crystal, space group, method, result
Y6P2SeS3, "C2/m, No. 12", r²SCAN, mean net atomic charge of Y from Bader analysis 1.77 e; mean net atomic charge of P from Bader analysis -2.08 e; mean net atomic charge of Se from Bader analysis -1.54 e; mean net atomic charge of S from Bader analysis -1.64 e
Ti3TeO8, "P1, No. 1", r²SCAN, mean net atomic charge of Ti from Bader analysis 2.28 e; mean net atomic charge of Te from Bader analysis 2.51 e; mean net atomic charge of O from Bader analysis -1.17 e
Y2GaSi, Amm2, r²SCAN, mean net atomic charge of Y from Bader analysis 1.54 e; mean net atomic charge of Ga from Bader analysis -1.37 e; mean net atomic charge of Si from Bader analysis -1.70 e
Nb-Ru-Rh-Pt compound NbRuRhPt, "Pmmm, No. 47", r²SCAN, mean net atomic charge of Nb from Bader analysis 1.52 e; mean net atomic charge of Ru from Bader analysis -0.23 e; mean net atomic charge of Rh from Bader analysis -0.41 e; mean net atomic charge of Pt from Bader analysis -0.89 e
Ba2Bi, P4/nmm, r2SCAN+rVV10, mean net atomic charge of Ba from Bader analysis 1.02 e; mean net atomic charge of Bi from Bader analysis -1.87 e
Ti-Al compound Ti2Al, "P6_3/mmc, No. 194", r²SCAN, mean net atomic charge of Ti from Bader analysis 0.69 e; mean net atomic charge of Al from Bader analysis -1.37 e
Ba8RhPt2Au, P2/m, r²SCAN, mean net atomic charge of Ba from Bader analysis 0.92 e; mean net atomic charge of Rh from Bader analysis -1.99 e; mean net atomic charge of Pt from Bader analysis -1.88 e; mean net atomic charge of Au from Bader analysis -1.61 e
Sr6RhPt, P-31c, r²SCAN, mean net atomic charge of Sr from Bader analysis 0.94 e; mean net atomic charge of Rh from Bader analysis -3.05 e; mean net atomic charge of Pt from Bader analysis -2.60 e
Mg-Zr compound Mg15Zr, "P-6m2, No. 187", r²SCAN, mean net atomic charge of Mg from Bader analysis 0.41 e; mean net atomic charge of Zr from Bader analysis -6.15 e
La2Ga6Al, P-3m1, r²SCAN, mean net atomic charge of La from Bader analysis 1.35 e; mean net atomic charge of Ga from Bader analysis -0.62 e; mean net atomic charge of Al from Bader analysis 1.01 e
EuGdSe2, R-3m, r2SCAN+rVV10, mean net atomic charge of Eu from Bader analysis 1.35 e; mean net atomic charge of Gd from Bader analysis 1.65 e; mean net atomic charge of Se from Bader analysis -1.50 e
HfNb2Ga4, I4/mmm, r²SCAN, mean net atomic charge of Hf from Bader analysis 1.46 e; mean net atomic charge of Nb from Bader analysis 0.65 e; mean net atomic charge of Ga from Bader analysis -0.69 e
MnInHfS3 (manganese indium hafnium sulfide), "Cmcm, No. 63", r²SCAN, mean net atomic charge of Mn from Bader analysis 0.99 e; mean net atomic charge of In from Bader analysis 0.56 e; mean net atomic charge of Hf from Bader analysis 2.12 e; mean net atomic charge of S from Bader analysis -1.22 e
Pd6ZnSb (palladium zinc antimonide), "P4/mmm, No. 123", r²SCAN, mean net atomic charge of Pd from Bader analysis -0.21 e; mean net atomic charge of Zn from Bader analysis 0.56 e; mean net atomic charge of Sb from Bader analysis 0.71 e
V-Co-Ga compound VCo6Ga, "P4/mmm, No. 123", r²SCAN, mean net atomic charge of V from Bader analysis 1.06 e; mean net atomic charge of Co from Bader analysis -0.21 e; mean net atomic charge of Ga from Bader analysis 0.23 e
Sc2VAuN (scandium vanadium gold nitride), "P4/mmm, No. 123", r²SCAN, mean net atomic charge of Sc from Bader analysis 1.65 e; mean net atomic charge of V from Bader analysis 0.97 e; mean net atomic charge of Au from Bader analysis -2.32 e; mean net atomic charge of N from Bader analysis -1.94 e
YBiO4 (yttrium bismuth oxide), "P2/c, No. 13", r²SCAN, mean net atomic charge of Y from Bader analysis 2.30 e; mean net atomic charge of Bi from Bader analysis 2.56 e; mean net atomic charge of O from Bader analysis -1.21 e
K8Bi2Se, Immm, r2SCAN+rVV10, mean net atomic charge of K from Bader analysis 0.71 e; mean net atomic charge of Bi from Bader analysis -2.05 e; mean net atomic charge of Se from Bader analysis -1.60 e
Ba4SnP (barium tin phosphide), "P4/mmm, No. 123", r²SCAN, mean net atomic charge of Ba from Bader analysis 1.12 e; mean net atomic charge of Sn from Bader analysis -2.42 e; mean net atomic charge of P from Bader analysis -2.07 e
Y5SiS5, "C2/m, No. 12", r²SCAN, mean net atomic charge of Y from Bader analysis 1.87 e; mean net atomic charge of Si from Bader analysis -2.10 e; mean net atomic charge of S from Bader analysis -1.45 e
Ba2PdAg3Sb4 (barium palladium silver antimonide), "P-4m2, No. 115", r2SCAN+rVV10, mean net atomic charge of Ba from Bader analysis 1.31 e; mean net atomic charge of Pd from Bader analysis -0.51 e; mean net atomic charge of Ag from Bader analysis -0.27 e; mean net atomic charge of Sb from Bader analysis -0.32 e
CaY2Si6 (calcium yttrium silicide), "P6/mmm, No. 191", r²SCAN, mean net atomic charge of Ca from Bader analysis 1.34 e; mean net atomic charge of Y from Bader analysis 1.62 e; mean net atomic charge of Si from Bader analysis -0.76 e
Y-Mg-Rh compound Y4MgRh, "F-43m, No. 216", r²SCAN, mean net atomic charge of Y from Bader analysis 0.99 e; mean net atomic charge of Rh from Bader analysis -2.79 e
Sr2Sn3O8 (strontium tin oxide), "P6_3mc, No. 186", r²SCAN, mean net atomic charge of Sr from Bader analysis 1.64 e; mean net atomic charge of Sn from Bader analysis 2.51 e; mean net atomic charge of O from Bader analysis -1.35 e